According to r2SCAN, orthorhombic Cu₂ZnIn₂S₅ (C222₁, #20) has a density of 4.64 g/cm³, an energy above competing phases of 3 meV/atom and a cohesive energy of 3.58 eV/atom.
According to r2SCANh, ZrOS (P213) (remark: without LO-TO splitting) has a highest zone-center phonon of 587 cm⁻¹.